Calculated properties

2H-SiC (space group P63mc), started as wurtzite
functional: EDIP (force field)
Debye temperature Θ_D from the average sound velocity: 1041 K
measured: SiC (3C, F-43m): Debye temperature = 1200 K

orthorhombic ordered Ba0.5Ca0.5ZrO3 (space group No. 25)
functional: PBEsol
Debye temperature Θ_D from the average sound velocity: 485.1 K

tetragonal SnCuPF (space group No. 123)
functional: PBE
Debye temperature Θ_D from the average sound velocity: 318.9 K

D022 Pd3Ta (space group No. 139)
functional: PBEsol
Debye temperature Θ_D from the average sound velocity: 363.1 K

rhombohedral scandium aluminum oxide ScAlO3 (space group No. 161)
functional: PBEsol
Debye temperature Θ_D from the average sound velocity: 779.7 K

WZ AlAs
functional: PBE+D3
Debye temperature Θ_D from the average sound velocity: 378.7 K
measured: AlAs (sphalerite, F-43m): Debye temperature = 417 K

monoclinic ordered AlP0.2As0.6Sb0.2 (space group No. 8)
functional: PET-MAD-S 1.6 (machine-learned potential)
Debye temperature Θ_D from the average sound velocity: 376.5 K

SnSi4Ge5 (space group Imm2)
functional: PET-OMAD-S (machine-learned potential)
Debye temperature Θ_D from the average sound velocity: 346.1 K

tetragonal lead tin oxide PbSnO3 (space group No. 99), with the lattice vectors of PbTiO3
functional: rev-vdW-DF2
Debye temperature Θ_D from the average sound velocity: 376.2 K

monoclinic ordered Ga0.8Al0.2P (space group No. 8)
functional: GFN1-xTB (tight binding)
Debye temperature Θ_D from the average sound velocity: 396.7 K

Cd2ZnSSe2 (space group I-4m2)
functional: r²SCAN
Debye temperature Θ_D from the average sound velocity: 221.4 K

trigonal ordered MgS0.25Se0.25Te0.5 (space group No. 156)
functional: PBE
Debye temperature Θ_D from the average sound velocity: 222.8 K

orthorhombic ordered In0.25Al0.75Sb0.5As0.5 (space group No. 38), with the lattice vectors of GaAl3Sb2As2
functional: r2SCAN+D3(BJ)
Debye temperature Θ_D from the average sound velocity: 301.7 K

TiBr2 (space group Fm-3m)
functional: r²SCAN
Debye temperature Θ_D from the average sound velocity: 226.9 K

orthorhombic ordered Si0.5Ge0.5 (space group No. 44)
functional: SevenNet-0 (machine-learned potential)
Debye temperature Θ_D from the average sound velocity: 348.0 K

monoclinic ordered In0.625Al0.375P0.5As0.5 (space group No. 8)
functional: SevenNet-l3i5+D3(BJ) (machine-learned potential)
Debye temperature Θ_D from the average sound velocity: 293.7 K